Simulation summary

According to r2SCAN+rVV10, bis(acetylacetonato)dioxomolybdenum adsorbed on a full inhibitor layer of aniline (bound by aniline → C6H6N* + ½ H2; 2.0 per nm²) on bare W(110) (1.48 nm² cell) has a shortest distance from the molecule's O to the surface's W of 1.99 Å, a shortest distance from the molecule's Mo to the surface's W of 2.70 Å, a height of the precursor's Mo above the undisturbed layer's top heavy atom of -0.3 Å and a net Bader charge of the adsorbed molecule of -2.47 e.